Computed values

aminated monoclinic HfO2(001), with 3.8 bridging NH2 and 3.8 bridging OH per nm², recoil ejection of H from the surface, kick along the outward normal to the H atom, which has 1 H-O bond to the surface and lies 1.39 Å below the highest atom, 1.06 nm² cell at 0 K, one trajectory after a recoil of 6.002 eV
functional: r2SCAN molecular dynamics
ΔE_pot(t = 40.21 fs): 5.18 eV

GaN(0001), with three Cl for every four top Ga atoms, one impact of a neutral 25 eV Ar atom, incident along the normal, aimed at a point 0.1 Å from the middle of the widest gap between the top atoms, on a line that passes 0.89 Å from Ga 0.1 Å below the top and 0.96 Å from N 0.7 Å below the top, slab at 0 K, depths below the host's highest atom, negative above it
functional: r2SCAN molecular dynamics
remark: one trajectory, not a mean
ΔE_pot(t = 237 fs): 8.98 eV
ΔE_pot(t = 278.4 fs): 10.46 eV

initially clean W(110) carrying 14.2 F per square nanometre, one impact of a neutral 15 eV Ar atom, impact along the surface normal, b = 1.68 Å relative to F 1.6 Å above the top and b = 1.37 Å relative to F 1.3 Å above the top, slab at 0 K, depths from the host's highest atom, sign negative above it
functional: r2SCAN molecular dynamics
remark: one trajectory, not a mean
ΔE_pot(t = 296.2 fs): 3.83 eV

GaAs(100)-(2×2), ending in As-S pairs, recoil ejection of AsS from the surface, kick along the outward normal to the group AsS as a whole with ligands that it shared with its neighbours, which has 2 As-Ga and 2 S-Ga bonds to the surface and whose As is outermost, 1.28 nm² cell at 0 K, one trajectory after a recoil of 7.787 eV
functional: r2SCAN molecular dynamics
ΔE_pot(t = 15.08 fs): 1.18 eV
ΔE_pot(t = 31.75 fs): 3.24 eV
ΔE_pot(t = 52.81 fs): 4.76 eV
ΔE_pot(t = 78.18 fs): 5.66 eV
ΔE_pot(t = 112.15 fs): 5.87 eV
ΔE_pot(t = 150.37 fs): 5.66 eV

rearranged form of amorphous SiO2 with F, one impact of a neutral 5 eV F atom, incident along the normal, on a line that passes 0.56 Å from F 1.4 Å below the top and 0.92 Å from Si 2.3 Å below the top, slab at 0 K, depths below the host's highest atom, negative above it
functional: r2SCAN molecular dynamics
remark: one trajectory, not a mean; a learned potential made the glass
ΔE_pot(t = 88.6 fs): 1.98 eV
ΔE_pot(t = 112.6 fs): 2.60 eV
ΔE_pot(t = 154.5 fs): 2.02 eV
ΔE_pot(t = 196.5 fs): 1.94 eV

F-modified a-InGaZnO4 (O → 2 F, 0.9 per nm²), initially bare, recoil ejection of F from the surface, kick along the outward normal to the F atom, which has 1 F-In and 1 F-Ga bonds to the surface and is outermost, 1.16 nm² cell at 0 K, one trajectory after a recoil of 6.613 eV
functional: r2SCAN molecular dynamics
remark: a learned potential made the glass
ΔE_pot(t = 6.74 fs): 0.99 eV
ΔE_pot(t = 14.35 fs): 2.49 eV
ΔE_pot(t = 21.78 fs): 3.50 eV
ΔE_pot(t = 32.32 fs): 4.34 eV
ΔE_pot(t = 44.68 fs): 4.77 eV
ΔE_pot(t = 58.57 fs): 4.98 eV

clean Cu(100), one impact of a neutral 25 eV Ar atom, 0° off-normal, 0 K slab, initial line of flight 0.95 and 1.75 Å from two Cu atoms of the top layer, depth z positive into the slab from the outermost host atom
functional: r2SCAN molecular dynamics
remark: one trajectory, not a mean
ΔE_pot(t = 195.4 fs): 7.46 eV

bare (110)-oriented GaP surface, recoil ejection of P from the surface, 11.29 eV P recoil perpendicular to and away from the surface, site 2.13 Å below the outermost atom, 4 P–Ga surface bonds, cell area 1.25 nm², 0 K, one run
functional: r2SCAN molecular dynamics
ΔE_pot(t = 65.72 fs): 7.20 eV
ΔE_pot(t = 77.92 fs): 7.63 eV
ΔE_pot(t = 96.17 fs): 8.46 eV
ΔE_pot(t = 115.81 fs): 8.45 eV
ΔE_pot(t = 135.89 fs): 7.91 eV